DFT results

Compound & Symmetry & Case & Method & Remark & Specific surface energy [J/m²] \\
\hline
GaAlP2 & P-4m2 & (100) surface, 13.6 Å film & DFT (PBEsol) & doubtful: it includes the strain energy of another functional's geometry & 1.0 \\
(11-20)-oriented Ga$_{5}$P$_{4}$As surface & R3m, #160 & t$_{film}$ = 3.9 Å & PBE+D3 & doubtful: it includes the strain energy of another functional's geometry & 0.7 \\
(010)-oriented Ge$_{2}$STe surface & Cm, #8 & t$_{film}$ = 4.0 Å & rSCAN & doubtful: it includes the strain energy of another functional's geometry & 0.2 \\
(100)-oriented perovskite barium zirconium sulfide surface & Pnma, #62 & t$_{film}$ = 10.8 Å & PET-OMat-S (machine-learned potential) & - & 0.5 \\